DFT results

Formula	Symmetry	Functional	Resistivity from phonons at 300 K (in the basal plane) [μΩ cm]	Resistivity from phonons at 300 K (along c) [μΩ cm]	Electron-phonon coupling constant λ	Electrons' mean free path at 300 K [nm]
HfTaNi6	No. 187	r2SCAN	32.27	15.83	0.189	11.65
YZr3	P63/mmc	PBEsol	44.45	59.01	0.453	5.201